amorphous InGaZnO_x (In/Ga/Zn molar ratio 1/4/1), Ga atom (bonded to 5 O at 1.88 to 2.09 Å), defect-free, melt-quenched sample 7 / HSE06 on r2SCAN geometries (remark: such values missed their lab check; a learned potential made the glass) / ⁷¹Ga quadrupole coupling C_Q (eQV_zz/h): -24.5 MHz
amorphous In-Ga-Zn oxide (In:Ga:Zn = 2:1:3), Ga atom (bonded to 5 O at 1.90 to 2.14 Å), defect-free, quenched sample 7 / DFT (r2SCAN) (remark: such values missed their lab check; a learned potential made the glass) / ⁷¹Ga quadrupole coupling C_Q (eQV_zz/h): 19.6 MHz / quadrupolar asymmetry parameter η_Q: 0.61
amorphous InGaZnO_x (In/Ga/Zn molar ratio 1/1/4), Ga atom (bonded to 4 O; 3.29 Å from the defect) at interstitial H (charge +1; as a hydroxyl; nearest metals Zn at 2.3 Å, Ga at 2.4 Å, Zn at 2.5 Å, Ga at 2.6 Å and Zn at 3.1 Å) / DFT (r2SCAN) (remark: such values missed their lab check; a learned potential made the glass; includes a lasting rearrangement of the glass) / ⁷¹Ga quadrupole coupling C_Q (eQV_zz/h): 11.4 MHz / quadrupolar asymmetry parameter η_Q: 0.74
amorphous indium gallium oxide with an atomic In:Ga ratio of 1:1, Ga atom (bonded to 4 O at 1.82 to 2.01 Å), defect-free, melt-quenched sample 7 / HSE06 on r2SCAN geometries (remark: such values missed their lab check; a learned potential made the glass) / ⁷¹Ga quadrupole coupling C_Q (eQV_zz/h): 24.8 MHz
amorphous gallium zinc oxide with an atomic Ga:Zn ratio of 2:1, Ga atom (bonded to 4 O; 3.83 Å from the defect) at interstitial H (charge -1; as H on metal; nearest metals Ga at 1.7 Å, Zn at 1.8 Å, Ga at 2.2 Å, Zn at 3.0 Å and Ga at 3.1 Å) / LAK on r2SCAN geometries (remark: such values missed their lab check; a learned potential made the glass; usually not the lowest form at this charge; the sign means little, as η is near 1) / ⁷¹Ga quadrupole coupling C_Q (eQV_zz/h): 20.4 MHz
amorphous indium gallium oxide with an atomic In:Ga ratio of 1:5, Ga atom (bonded to 4 O at 1.85 to 1.87 Å), defect-free, melt-quenched sample 3 / HSE06 on r2SCAN geometries (remark: such values missed their lab check; a learned potential made the glass) / ⁷¹Ga quadrupole coupling C_Q (eQV_zz/h): 25.4 MHz
amorphous InGaZnO_x (In/Ga/Zn molar ratio 2/3/1), Ga atom (bonded to 4 O; 3.62 Å from the defect) at interstitial H (charge -1; as H on metal; nearest metals Ga at 1.7 Å, Zn at 1.7 Å, Ga at 2.5 Å, In at 3.5 Å and In at 3.6 Å) / HSE06 on r2SCAN geometries (remark: such values missed their lab check; a learned potential made the glass; usually not the lowest form at this charge; includes a lasting rearrangement of the glass; the sign means little, as η is near 1) / ⁷¹Ga quadrupole coupling C_Q (eQV_zz/h): -24.4 MHz
amorphous gallium zinc oxide with an atomic Ga:Zn ratio of 5:1, Ga atom (bonded to 4 O; 3.87 Å from the defect) at an O vacancy (charge 0; the missing O was bonded to 3 Ga; nearest metals Ga at 1.5 Å, Ga at 1.6 Å, Ga at 2.8 Å, Ga at 3.1 Å and Ga at 3.7 Å) / HSE06 on r2SCAN geometries (remark: such values missed their lab check; a learned potential made the glass) / ⁷¹Ga quadrupole coupling C_Q (eQV_zz/h): -35.8 MHz